Simulation summary

1. PdB (Pnma): DFT (r2SCAN) volume 10.7 Å³/atom
2. NiP2Se7 (P-1): r2SCAN+rVV10 formation energy per atom -0.09 eV per atom
3. Bi2FePdO6 (P-1): r2SCAN+U+rVV10 calculated density 8.85 g/cc, ΔE vs. competing phases 38 meV/atom
4. BiScSe3 (Pnma): r2SCAN+rVV10 formation energy per atom -1.19 eV per atom